DFT results

Task: estimate the DFT-r2SCAN result for hexagonal Ti<sub>2</sub>InB<sub>2</sub> (P-6m2).
Answer: ρ 5.98 g/cm³, cohesive energy (E<sub>coh</sub>) 5.63 eV per atom and N(E<sub>F</sub>) 0.27 per eV per atom

Task: estimate the DFT-r2SCAN result for hexagonal LuNiAs (P6<sub>3</sub>/mmc) (NM calculation).
Answer: calculated VBM–CBM gap 0.00 eV